Computed values

According to BEEF-vdW, the (101) surface of Ta5Rh4Pt (P4/mmm) (11.2 Å film) has a work function of 4.39 eV.

At the DFT (r2SCAN) level, Te substituting for S in PdAsS (P213) (1 in 8) shows a DOS within ~0.4 eV of E_F of 0.407 states/eV per atom.

At the DFT (r2SCAN) level, MgZnSiO4 (Pmc21) shows a lattice parameter along the a axis of 2.794 Å, a lattice constant b of 4.964 Å and a unit cell dimension c of 9.095 Å.

According to DFT (r2SCAN), Mg3ZnPt6Si2 (R3m) (remark: doubtful: the cell and its end members may not have kept one structure) has a ΔE_mix vs. R-3m Mg2Pt3Si and R-3m Zn2Pt3Si of -7.054 meV atom⁻¹.

According to DFT-PBEsol, BaNCOI(001) surface (Pnma) (5.9 Å slab) has a calculated VBM–CBM gap of 4.22 eV.

At the BEEF-vdW level, Ga4AlBAs4Sb2 (Cm) shows an enthalpy of formation of -0.16 eV per atom.

According to r²SCAN+SOC, Sr substituting for Ca in CaFeCoC2 (I-4m2) (1 in 5) has a substitution energy of 0.28 eV.

At the DFT-PBEsol level, the (010) surface of In4AlAs3Sb2 (Cm) (6.5 Å film) shows a surface energy σ of 0.55 J m⁻².

At the MVS level, the (101) surface of Cr2B (I4/mcm) (8.1 Å film) shows a calculated VBM–CBM gap of 0.00 eV. In experiments on bulk Cr2B (tetragonal, I4/mcm), the band gap is 0 eV (metallic, no gap).

According to r²SCAN+rVV10, potassium manganese chloride (P4/mbm) (remark: not the ground state) has a maximum local spin moment of 4.548 Bohr magnetons. As measured, KMnCl3 (orthorhombic, Pnma) has an ordered moment of 3.78 μB (for Mn, 1.4 K).

At the HISS level, Ru4Ni (Immm) shows a calculated VBM–CBM gap of 0.00 eV.

According to SevenNet-l3i5 (machine-learned potential), a substitutional Tl impurity at the Ga site in chalcopyrite copper gallium diselenide (1-in-8 replacement) has a substitution energy of 1.15 eV.